Compound	Symmetry	System	Method	Result
(110)-oriented Ba₃O₂ surface	I4₁md, #109	film 5.5 angstroms in thickness	DFT (PBEsol)	density of states within about 0.2 eV of the Fermi level 0.539 states/eV per atom
(100)-oriented Au₆RhZr₂ surface	C2/m, #12	film 12.0 angstroms in thickness	DFT (PBEsol)	density of states within about 0.2 eV of the Fermi level 0.651 states/eV per atom
(100)-oriented Sn₂Co₄YGe₄ surface	I-42m, #121	film 9.8 angstroms in thickness	rev-vdW-DF2	density of states within about 0.2 eV of the Fermi level 0.659 states/eV per atom
TaTi₄N₄	I4/m, #87	-	DFT (PBEsol)	density of states within about 0.2 eV of the Fermi level 0.435 states/eV per atom; shear modulus (Hill average) 159.4 GPa; Young's modulus (Hill average) 399.8 GPa; elastic constant C11 544.1 GPa; elastic constant C12 164.9 GPa; elastic constant C13 135.4 GPa
(100)-oriented In₄Au₃Sb₂ surface	Immm, #71	film 9.3 angstroms in thickness	r2SCAN meta-GGA	density of states within about 0.2 eV of the Fermi level 0.344 states/eV per atom
(100)-oriented Sn₂Pd₂Ba surface	P4/nmm, #129	film 7.1 angstroms in thickness	r²SCAN+D3(BJ)-ATM	density of states within about 0.2 eV of the Fermi level 0.702 states/eV per atom
Hf4C3N	-	(110) film, about 11 Å thick ({100} on the underlying cubic axes), with Ge for the outermost C	HSEsol	density of states within about 0.2 eV of the Fermi level 0.236 states/eV per atom
(101)-oriented Zn₄Ni₅Ir surface	P4/mmm, #123	film 10.4 angstroms in thickness	r2SCAN meta-GGA	density of states within about 0.2 eV of the Fermi level 0.709 states/eV per atom
Ta4NbC4	I4/m	(001) surface, 4.4 Å film	HISS+SOC	density of states within about 0.2 eV of the Fermi level 0.408 states/eV per atom
Sn₃Pd₄Mg₂	-	(001) film, film thickness ca. 9 Å, {0001} surface in the underlying hexagonal setting, Ga substitution at the outermost Sn positions	MVS	density of states within about 0.2 eV of the Fermi level 0.431 states/eV per atom
Mg2PdAl	P63/mmc	-	DFT (PBEsol)	density of states within about 0.2 eV of the Fermi level 0.322 states/eV per atom; shear modulus (Hill average) 43.71 GPa; Young's modulus (Hill average) 111.1 GPa; elastic constant C11 151.9 GPa; elastic constant C12 71.20 GPa; elastic constant C13 46.19 GPa
PdIrTe3	Cmc21	(010) surface, 10.4 Å film	BEEF-vdW	density of states within about 0.2 eV of the Fermi level 0.709 states/eV per atom
SnGe₈C	R3m, #160	-	SOGGA	density of states within about 0.2 eV of the Fermi level 0.106 states/eV per atom
CuRh₅	C2/m, #12	-	DFT (PBEsol)	density of states within about 0.2 eV of the Fermi level 1.573 states/eV per atom
AsTe2	P-3m1	(0001) surface, 10.9 Å film	r2SCAN meta-GGA	density of states within about 0.2 eV of the Fermi level 1.097 states/eV per atom
AgCaSr	I4mm, #107	-	r²SCAN+rVV10	density of states within about 0.2 eV of the Fermi level 0.817 states/eV per atom; mean Fermi velocity 4.434 10⁵ m/s